First-principles data

According to DFT-r2SCAN, Fe2Ge3 in No. 167 has a Fe 3d projected DOS at the Fermi level (states/eV per Fe atom) of 1.44, a Ge 4s projected DOS at the Fermi level (states/eV per Ge atom) of 0.017 and a Ge 4p projected DOS at the Fermi level (states/eV per Ge atom) of 0.15.
According to DFT-r2SCAN, Zr2MnIr3Si4 in No. 115 has a Zr 4d projected DOS at the Fermi level (states/eV per Zr atom) of 0.60, a Mn 3d projected DOS at the Fermi level (states/eV per Mn atom) of 0.34, an Ir 5d projected DOS at the Fermi level (states/eV per Ir atom) of 0.27 and a Si 3p projected DOS at the Fermi level (states/eV per Si atom) of 0.20.
According to DFT-r2SCAN, YMnB4 in No. 55 has an Y 4d projected DOS at the Fermi level (states/eV per Y atom) of 0.22, a Mn 3d projected DOS at the Fermi level (states/eV per Mn atom) of 0.81 and a B 2p projected DOS at the Fermi level (states/eV per B atom) of 0.11.
At the DFT-r2SCAN level, W in Im-3m shows a W 5d projected DOS at the Fermi level (states/eV per W atom) of 0.32.
At the DFT-r2SCAN level, HfCu in No. 99 shows a Hf 5d projected DOS at the Fermi level (states/eV per Hf atom) of 0.76 and a Cu 3d projected DOS at the Fermi level (states/eV per Cu atom) of 0.085.
According to DFT-r2SCAN, Sc5Si2Bi in No. 140 has a Sc 3d projected DOS at the Fermi level (states/eV per Sc atom) of 0.99, a Si 3p projected DOS at the Fermi level (states/eV per Si atom) of 0.13, a Bi 6s projected DOS at the Fermi level (states/eV per Bi atom) of 0.007 and a Bi 6p projected DOS at the Fermi level (states/eV per Bi atom) of 0.055.
At the DFT-r2SCAN level, LaAgZn3 in No. 63 shows a La 5d projected DOS at the Fermi level (states/eV per La atom) of 1.69, a La 4f projected DOS at the Fermi level (states/eV per La atom) of 0.16, an Ag 4d projected DOS at the Fermi level (states/eV per Ag atom) of 0.052 and a Zn 3d projected DOS at the Fermi level (states/eV per Zn atom) of 0.010.
At the DFT-r2SCAN level, YIrZn in Pnma shows an Y 4d projected DOS at the Fermi level (states/eV per Y atom) of 0.56, an Ir 5d projected DOS at the Fermi level (states/eV per Ir atom) of 0.32 and a Zn 3d projected DOS at the Fermi level (states/eV per Zn atom) of 0.010.